Simulation summary

Calculations on Ge7Se6Te (C2/m) (at 3 GPa) with DFT-r2SCAN yield a cell volume per atom of 22 Å³/atom. Calculations on CdZn7Te8 (R3m) (+1% biaxial strain in the (0001) plane) with DFT-PBE yield a lattice parameter a of 4.450 Å, a cell parameter along the c axis of 86.06 Å, a density of 5.369 g cm⁻³, a mean NN distance of 2.687 Å, a minimum first-shell coordination distance d_min of Te of 2.670 Å and a first-shell Te bond distance (max.) of 2.848 Å. Calculations on Fe3ZnC (Pm-3m) with DFT-r2SCAN yield a magnetization M of 1.4 μB per atom. Calculations on NaLiNb2O6 (R3) (+3% uniaxial strain along [0001], other dimensions held) with DFT-PBE yield a mean NN distance of 1.955 Å, a minimum first-shell coordination distance d_min of O of 1.879 Å and a first-shell O bond distance (max.) of 1.881 Å. With WC, we obtain for La2RuAlO6 (P4/mmm) (remark: doubtful: it includes the strain energy of another functional's geometry) a ΔH_f of -2.9 eV/atom. With DFT-PBE, we obtain for rock-salt YSe (Fm-3m) a DOS within ~0.2 eV of E_F of 0.491 states/eV per atom, an average v_F of 8.531 10⁵ m/s, a ħω_p (directional average) of 6.526 eV and a ρ_0λ averaged over transport directions of 10.39 10⁻¹⁶ Ω m². With DFT-r2SCAN, we obtain for Cr2Ti4Sr3O15 (C2) a maximum site-projected spin moment of 2.120 μ_B. Calculations on Li4NH (I41/a) with revPBE+D3(BJ) yield a CBM effective mass of 0.62 m_e.